Au4Pd5Sc(010) surface (Cmmm, no. 65); DFT (r2SCAN); work function: 5.3 eV
In4SnSe3S (Pa-3); r2SCAN+rVV10; net magnetic moment: 0.0 μB/atom
CuBiPbO2Te (P4/nmm, no. 129), orbitals: Bi Cu O Pb Te; r2SCAN+rVV10; share of Pb p at the bottom of a free layer's empty states: 20 %; share of Te s at the bottom of a free layer's empty states: 0.00 %; share of Te p at the bottom of a free layer's empty states: 0.00 %
Hg3Ge17 (Fd-3m, no. 227); r2SCAN+rVV10; shear modulus: 48 GPa; Young's modulus: 117 GPa
HfLuCaBa3Li3O9(110) surface (C2221, no. 20); G0W0 from r2SCAN, with the vacuum from r2SCAN; ionisation energy by G0W0: 5.21 eV; electron affinity by G0W0: -0.05 eV
T2-Al2MgC2(01-11) surface; DFT (r2SCAN); surface energy: 1.6 J/m2
Mn2CrTaO6 (R32); r2SCAN+U; net magnetic moment: 0.0 μB/atom
Ni3Ga3Bi (P-3m1); DFT (r2SCAN); formation energy: -0.3 eV/atom
Ti2HfNaN4 (R3m, no. 160); DFT (r2SCAN); net magnetic moment: 0.0 μB/atom
V3Pb3SrTlO12 (P-1, no. 2); DFT (r2SCAN); bulk modulus: 33 GPa
AgBa4LiNa2Te4F4(103) surface (P-4m2, no. 115); r2SCAN+rVV10; surface energy: 0.6 J/m2
Cr7IrNb8O32 (P-1); r2SCAN+U; density: 5.85 g/cm³; energy above competing phases: 29 meV/atom
W2MnNaO8 (P-1, no. 2); hybrid DFT (HSE06); calculated band gap: 3.3 eV
ZnNi3O7 (R-3); r2SCAN+U; density: 5.32 g/cm³; energy above competing phases: 118 meV/atom
Mn2Cu3Sr3O4S3 (P2, no. 3); r2SCAN+U; largest atomic moment: 3.92 μB; magnetisation: 0.00 T; size of the spin polarisation at Fermi level: 0.00 %; lead of parallel spins over the best other order: -22 meV per magnetic atom
AuBa2O3 (Cmcm, no. 63); r2SCAN+rVV10; net magnetic moment: 0.0 μB/atom
CsDyTe4 (P4/nbm), (001) surface; r2SCAN+rVV10 (remark: 4f levels left out); ionization energy: 1.1 eV
Ti6Al6Mg11O32 (C2/m, no. 12); hybrid DFT (HSE06); formation energy: -3.0 eV/atom
ThRu3 (P4/mbm); DFT (r2SCAN); volume: 18 Å³/atom
RuSbAs (Pmn21, no. 31); r2SCAN+rVV10; density: 8.69 g/cm³; energy above competing phases: 22 meV/atom; cohesive energy: 4.54 eV/atom; vs expt.: RuSbAs (loellingite, Pnnm): density 8.45 g/cm³ (298 K)
WRh (P4/mmm); DFT (r2SCAN); density: 16.28 g/cm³; energy above competing phases: 40 meV/atom; cohesive energy: 6.86 eV/atom; states at Fermi level: 0.44 per eV per atom
L12 MnPt3 (Pm-3m); DFT (r2SCAN); net magnetic moment: 1.1 μB/atom; vs expt.: saturation moment per atom 1.03 μB (Cu3Au type, 77 K)
Ta4SbS (Pmma, no. 51); DFT (r2SCAN); volume: 21 Å³/atom
ordered RhIn0.5Al0.5(110) surface (Fm-3m, no. 225); RPBE; adsorption energy of H by RPBE: -0.39 eV